| Compound | Symmetry | Case | Method | Remark | Result |
|---|---|---|---|---|---|
| monoclinic O3W | #14 | B_i center, with the pure elements as reservoirs | rev-vdW-DF2 with HSE06 band edges | a lower state may be missing; not checked against measurements | formation energy with the Fermi level at midgap -5.69 eV; favoured charge state with the Fermi energy at the middle of the band gap 3 e |
| beta-N4Si3 | #176 | Ba_Si center, with the pure elements as reservoirs | r2SCAN with HSE06 band edges | not converged with the cell's size; not checked against measurements | formation energy with the Fermi level at midgap 5.95 eV; favoured charge state with the Fermi energy at the middle of the band gap -2 e |
| orthorhombic Sb2Se3 | Pnma | P on Sb's site, on the 4c site with 6 Se neighbours at a mean 2.95 Å, with the pure elements as reservoirs | rev-vdW-DF2 with HSE06 band edges | not checked against measurements | formation energy with the Fermi level at midgap 0.78 eV; favoured charge state with the Fermi energy at the middle of the band gap 0.00 e |
| tetragonal ordered Ge0.25Si0.75 | #115 | Be_Si center, an ordered alloy, on the 2g site with 2 Si + 2 Ge neighbours at a mean 2.38 Å, with the pure elements as reservoirs | HSE | not checked against measurements | formation energy with the Fermi level at midgap 1.70 eV; favoured charge state with the Fermi energy at the middle of the band gap -2 e; defect formation energy ΔHD,q (q = 0, EF = EV) 2.06 eV; defect formation energy ΔHD,q (q = -1, EF = EV) 2.21 eV; defect formation energy ΔHD,q (q = -2, EF = EV) 2.62 eV |
| bixbyite O3Y2 | - | N_O center, with the pure elements as reservoirs | r2SCAN with HSE06 band edges | not checked against measurements | formation energy with the Fermi level at midgap 5.33 eV; favoured charge state with the Fermi energy at the middle of the band gap -1 e |
| tetragonal HfO4Si | #141 | Ru_Hf center, with the pure elements as reservoirs | rev-vdW-DF2 with HSE06 band edges | not checked against measurements | formation energy with the Fermi level at midgap 11.12 eV; favoured charge state with the Fermi energy at the middle of the band gap -1 e |
| 2H-MoS2 | - | Sr_Mo center, with the pure elements as reservoirs | r2SCAN+rVV10 with HSE06 band edges | a lower state may be missing; not checked against measurements | formation energy with the Fermi level at midgap 4.40 eV; favoured charge state with the Fermi energy at the middle of the band gap -1 e |
| 2H-S2W | #194 | Cd_W center, with the pure elements as reservoirs | rev-vdW-DF2 with HSE06 band edges | not checked against measurements | formation energy with the Fermi level at midgap 5.30 eV; favoured charge state with the Fermi energy at the middle of the band gap -1 e |
| ZnInGaO4 | R3m | Ti on Zn's site, with the pure elements as reservoirs | r2SCAN with HSE06 band edges | not checked against measurements | formation energy with the Fermi level at midgap -6.24 eV; favoured charge state with the Fermi energy at the middle of the band gap 2 e |
| CdI2-type HfS2 | - | Na_i center, with the pure elements as reservoirs | r2SCAN+rVV10 with HSE06 band edges | a lower state may be missing; not checked against measurements | formation energy with the Fermi level at midgap -2.01 eV; favoured charge state with the Fermi energy at the middle of the band gap 1 e |
| B4C | Cm | interstitial Ti, with the pure elements as reservoirs | HSE | a lower state may be missing; a hybrid suits this metal reservoir poorly; not checked against measurements | formation energy with the Fermi level at midgap 4.59 eV; favoured charge state with the Fermi energy at the middle of the band gap 1 e; defect formation energy ΔHD,q (q = +4, EF = EV) 0.87 eV; defect formation energy ΔHD,q (q = +3, EF = EV) 0.93 eV; defect formation energy ΔHD,q (q = +2, EF = EV) 1.41 eV; defect formation energy ΔHD,q (q = +1, EF = EV) 2.70 eV |
| monoclinic ordered Ga0.125Al0.875N | #8 | Co_Ga center, an ordered alloy, with the pure elements as reservoirs | r2SCAN with HSE06 band edges | not checked against measurements | formation energy with the Fermi level at midgap 2.54 eV; favoured charge state with the Fermi energy at the middle of the band gap -1 e |